Computed values

orthorhombic CoPt<sub>5</sub> intermetallic [Cmmm], (100)-oriented surface, 7.7 Å thick by BEEF-vdW => theoretical band gap 0.0 eV
trigonal W<sub>2</sub>MoAl<sub>3</sub>N<sub>6</sub> (tungsten molybdenum aluminum nitride) [P3m1], Ru at the Mo position (Ru<sub>Mo</sub>), 1/4 substitution by r2SCAN+rVV10 (remark: doubtful: the cells may differ in a second way, such as a distortion that only some of them made, so their differences needn't come from the stated change) => density of states within about 0.4 eV of the Fermi level 0.233 states/eV per atom, spin polarisation near the Fermi level -10.47 %, net spin moment of the cell 3.082 μB, largest spin moment on one atom 0.414 μB